Calculated properties

Sr2TiN2I2 in I4/mmm | PBEsol | cell volume per atom: 23 Å3/atom
Li14Mn2O9 in P-3, trigonal | PBE+U | cell volume per atom: 10 Å3/atom